Computed values

## hexagonal Al3Pd2Pr [#191]
r2SCAN meta-GGA results
electron-phonon resistivity at 300 K: 16 uOhm cm

## cotunnite-type barium iodide
HSE06 hybrid DFT results
theoretical lowest direct bandgap: 4.19 eV